Computed values

HI/monolayer MoS2, freestanding, undissociated, 0.72 molecules/nm² / r²SCAN+rVV10 / shortest non-bonded adsorbate I to surface S distance: 3.47 Å / largest Δr(I–H) upon adsorption: 0.007 Å